At the DFT (r2SCAN) level, a Zn atom (with a share of the trapped electrons; neighbours O at 2.03, 2.04 and 2.04 Å; nearest metal In at 2.77 Å; 2.45 Å from the defect) at interstitial H (charge -1; as a hydroxyl; nearest metals Zn at 2.4 Å, Zn at 2.4 Å, Zn at 2.5 Å, Zn at 2.8 Å and In at 2.9 Å) in a-In–Ga–Zn–O with cation ratio In:Ga:Zn = 1:1:2 (remark: a learned potential made the glass; it may ionize in a larger cell; metals trap two of the electrons, and in HSE06 such forms are almost never as stable as charge +1; includes a lasting rearrangement of the glass) shows a ns(defect) − ns(no defect) within the same atom's sphere of 0.06.
At the DFT (r2SCAN) level, a Ga atom (with a share of the trapped electrons; neighbours O at 1.87, 1.89 and 1.96 Å; nearest metal Zn at 2.37 Å; 2.72 Å from the defect) at an O vacancy holding one H (charge -1; as H on metal; the missing O was bonded to 1 Ga and 2 Zn; nearest metals Zn at 1.5 Å, Zn at 2.1 Å, Ga at 2.7 Å, Ga at 2.9 Å and Ga at 3.4 Å) in Ga-Zn-O in the amorphous phase (Ga:Zn at. ratio 1:1) (remark: a learned potential made the glass; metals trap two of the electrons) shows a ns(defect) − ns(no defect) within the same atom's sphere of 0.13.
At the DFT (r2SCAN) level, an In atom (with a share of the trapped electrons; neighbours O at 2.14, 2.27, 2.34 and 2.42 Å; nearest metal Zn at 2.84 Å; 1.57 Å from the defect) at an O vacancy with one H 2.5 Å away (charge -1; as H on metal; the missing O was bonded to 2 In and 2 Zn; the metals nearest to the vacant site are In at 1.6 Å, In at 1.9 Å, In at 2.5 Å, Zn at 2.5 Å and Zn at 2.8 Å) in a-In–Ga–Zn–O with cation ratio In:Ga:Zn = 5:1:6 (remark: a learned potential made the glass; it may ionize in a larger cell; metals trap two of the electrons, and in HSE06 such forms are almost never as stable as charge +1; includes a lasting rearrangement of the glass) shows a ns(defect) − ns(no defect) within the same atom's sphere of 0.16.
According to DFT (r2SCAN), an In atom (with a share of the trapped electrons; neighbours O at 2.09, 2.13, 2.24 and 2.31 Å; nearest metal Ga at 2.95 Å; 2.21 Å from the defect) at an O vacancy holding one H (charge -1; as H on metal; the missing O was bonded to 4 In; nearest metals In at 2.1 Å, In at 2.2 Å, In at 2.3 Å, In at 2.4 Å and Ga at 2.7 Å) in In-Ga-O in the amorphous phase (In:Ga at. ratio 2:1) (remark: a learned potential made the glass; it may ionize in a larger cell; metals trap two of the electrons, and in HSE06 such forms are almost never as stable as charge +1) has a ns(defect) − ns(no defect) within the same atom's sphere of 0.10.
At the DFT (r2SCAN) level, a Ga atom (with a share of the trapped electrons; neighbours O at 1.88, 1.90 and 1.94 Å; nearest metal In at 2.86 Å; 1.31 Å from the defect) at an O vacancy (charge 0; the missing O was bonded to 2 In and 2 Ga; nearest metals Ga at 1.3 Å, In at 1.9 Å, In at 2.2 Å, Ga at 2.6 Å and Ga at 3.6 Å) in In-Ga-O in the amorphous phase (In:Ga at. ratio 1:1) (remark: a learned potential made the glass) shows a ns(defect) − ns(no defect) within the same atom's sphere of 0.11.
At the DFT (r2SCAN) level, an In atom (with a share of the trapped electrons; neighbours O at 2.17, 2.19, 2.26, 2.29 and 2.35 Å; nearest metal In at 2.95 Å; 2.68 Å from the defect) at interstitial H (charge -1; as a hydroxyl; nearest metals Ga at 2.4 Å, Ga at 2.5 Å, Zn at 2.5 Å, In at 2.7 Å and In at 2.7 Å) in a-In–Ga–Zn–O with cation ratio In:Ga:Zn = 3:2:1 (remark: a learned potential made the glass; it may ionize in a larger cell; metals trap two of the electrons, and in HSE06 such forms are almost never as stable as charge +1) shows a ns(defect) − ns(no defect) within the same atom's sphere of 0.08.
According to DFT (r2SCAN), a Ga atom (with a share of the trapped electrons; neighbours O at 1.87, 1.88 and 1.93 Å; nearest metal Ga at 2.41 Å; 3.5 Å from the defect) at interstitial H (charge -1; as a hydroxyl; nearest metals Ga at 2.3 Å, Ga at 2.5 Å, Ga at 2.6 Å, Ga at 2.7 Å and Ga at 2.9 Å) in In-Ga-O in the amorphous phase (In:Ga at. ratio 1:5) (remark: a learned potential made the glass; metals trap two of the electrons, and in HSE06 such forms are almost never as stable as charge +1; includes a lasting rearrangement of the glass) has a ns(defect) − ns(no defect) within the same atom's sphere of 0.10.
According to DFT (r2SCAN), a Zn atom (with a share of the trapped electrons; neighbours O at 2.09, 2.10 and 2.12 Å; nearest metal Zn at 2.61 Å; 1.65 Å from the defect) at an O vacancy holding one H (charge -1; as H on metal; the missing O was bonded to 4 Zn; nearest metals Zn at 1.6 Å, Zn at 1.6 Å, Zn at 1.8 Å, Zn at 2.1 Å and Zn at 3.3 Å) in In-Zn-O in the amorphous phase (In:Zn at. ratio 1:2) (remark: a learned potential made the glass; it may ionize in a larger cell; metals trap two of the electrons, and in HSE06 such forms are almost never as stable as charge +1) has a ns(defect) − ns(no defect) within the same atom's sphere of 0.05.
According to DFT (r2SCAN), a Ga atom (with a share of the trapped electrons; neighbours O at 1.81, 1.93 and 1.99 Å; nearest metal Ga at 2.66 Å; 1.48 Å from the defect) at an O vacancy (charge 0; the missing O was bonded to 2 Ga and 1 Zn; nearest metals Ga at 1.5 Å, Ga at 1.5 Å, Zn at 2.0 Å, Ga at 2.9 Å and Zn at 3.5 Å) in a-In–Ga–Zn–O with cation ratio In:Ga:Zn = 1:3:2 (remark: a learned potential made the glass) has a ns(defect) − ns(no defect) within the same atom's sphere of 0.07.
According to DFT (r2SCAN), a Ga atom (with a share of the trapped electrons; neighbours O at 1.85, 1.94 and 2.00 Å; nearest metal Ga at 2.47 Å; 0.93 Å from the defect) at an O vacancy (charge 0; the missing O was bonded to 2 Ga and 1 Zn; nearest metals Ga at 0.9 Å, Ga at 2.0 Å, Zn at 2.2 Å, Zn at 2.9 Å and Ga at 3.2 Å) in a-In–Ga–Zn–O with cation ratio In:Ga:Zn = 2:3:1 (remark: a learned potential made the glass; includes a lasting rearrangement of the glass) has a ns(defect) − ns(no defect) within the same atom's sphere of 0.10.
At the DFT (r2SCAN) level, a Ga atom (with a share of the trapped electrons; neighbours O at 1.92, 1.95 and 2.04 Å; nearest metal Ga at 2.52 Å; 1.59 Å from the defect) at an O vacancy (charge 0; the missing O was bonded to 2 Ga and 1 Zn; nearest metals Ga at 1.2 Å, Ga at 1.6 Å, Zn at 2.5 Å, Ga at 3.1 Å and Ga at 3.3 Å) in amorphous Ga-Zn oxide (Ga:Zn = 5:1) (remark: a learned potential made the glass) shows a ns(defect) − ns(no defect) within the same atom's sphere of 0.13.
According to DFT (r2SCAN), an In atom (with a share of the trapped electrons; neighbours O at 2.06, 2.28, 2.43 and 2.48 Å; nearest metal Ga at 2.70 Å; 1.53 Å from the defect) at an O vacancy (charge 0; the missing O was bonded to 1 In and 2 Ga; nearest metals Ga at 1.5 Å, In at 1.5 Å, Ga at 2.5 Å, Ga at 3.3 Å and In at 3.4 Å) in In-Ga-O in the amorphous phase (In:Ga at. ratio 1:2) (remark: a learned potential made the glass) has a ns(defect) − ns(no defect) within the same atom's sphere of 0.13.
According to DFT (r2SCAN), a Zn atom (with a share of the trapped electrons; neighbours O at 1.88 and 1.99 Å; nearest metal Zn at 2.40 Å; 1.77 Å from the defect) at an O vacancy holding one H (charge -1; as H on metal; the missing O was bonded to 1 Ga and 3 Zn; nearest metals Zn at 1.8 Å, Zn at 1.9 Å, Zn at 1.9 Å, Ga at 2.3 Å and Zn at 3.2 Å) in amorphous Ga-Zn oxide (Ga:Zn = 1:2) (remark: a learned potential made the glass; metals trap two of the electrons, and in HSE06 such forms are almost never as stable as charge +1) has a ns(defect) − ns(no defect) within the same atom's sphere of 0.07.
According to DFT (r2SCAN), an In atom (with a share of the trapped electrons; neighbours O at 2.14, 2.22, 2.23 and 2.26 Å; nearest metal Zn at 2.63 Å; 4.28 Å from the defect) at interstitial H (charge -1; as a hydroxyl; nearest metals Zn at 2.3 Å, Zn at 2.7 Å, Zn at 2.7 Å, Ga at 2.8 Å and In at 2.8 Å) in a-In–Ga–Zn–O with cation ratio In:Ga:Zn = 1:1:4 (remark: a learned potential made the glass; metals trap two of the electrons, and in HSE06 such forms are almost never as stable as charge +1; includes a lasting rearrangement of the glass) has a ns(defect) − ns(no defect) within the same atom's sphere of 0.13.
According to DFT (r2SCAN), an In atom (with a share of the trapped electrons; neighbours O at 2.03, 2.26, 2.27 and 2.37 Å; nearest metal Zn at 2.72 Å; 5.41 Å from the defect) at interstitial H (charge -1; as a hydroxyl; nearest metals Zn at 2.4 Å, Zn at 2.4 Å, Zn at 2.6 Å, Zn at 2.8 Å and In at 2.9 Å) in amorphous In-Zn oxide (In:Zn = 1:5) (remark: a learned potential made the glass; it may ionize in a larger cell; metals trap two of the electrons, and in HSE06 such forms are almost never as stable as charge +1) has a ns(defect) − ns(no defect) within the same atom's sphere of 0.10.
At the DFT (r2SCAN) level, a Ga atom (with a share of the trapped electrons; neighbours O at 1.85, 1.88 and 1.90 Å; nearest metal Zn at 2.49 Å; 4.39 Å from the defect) at interstitial H (charge -1; as a hydroxyl; nearest metals Ga at 2.3 Å, Zn at 2.4 Å, Ga at 2.5 Å, Ga at 2.5 Å and Zn at 2.7 Å) in Ga-Zn-O in the amorphous phase (Ga:Zn at. ratio 2:1) (remark: a learned potential made the glass; metals trap two of the electrons; includes a lasting rearrangement of the glass) shows a ns(defect) − ns(no defect) within the same atom's sphere of 0.07.